Computed values

## MgY2 in I4/mmm
LDA (VWN) results
electronic density of states near the Fermi level (within about 0.2 eV): 1.504 states/eV per atom
avg. Fermi velocity vF: 1.960 10⁵ m/s